Simulation summary

* ZrSnO₄ (C2/c), (001)-oriented surface, 5.7 Å film: DFT-HSE06 avg. NN distance r_NN 2.032 angstrom, film thickness (nucleus to nucleus) 4.923 angstrom, minimum distance between any two atoms 1.995 angstrom
* LiAs (lithium monoarsenide) (P2₁/c), (001)-oriented surface, 9.4 Å film: DFT-PBEsol avg. NN distance r_NN 2.556 angstrom, film thickness (nucleus to nucleus) 7.913 angstrom, minimum distance between any two atoms 2.471 angstrom
* Ta2CSe2 (C2/m): HSE06+D3(BJ) cell volume per atom 16.2 Å³ per atom
* ordered Hf₀.₅Zr₄.₅Ga₃O (P1), far pair: DFT-HSE06 (remark: doubtful: it includes the strain energy of another functional's geometry) E_int of the pair (< 0 for attraction) -0.153 eV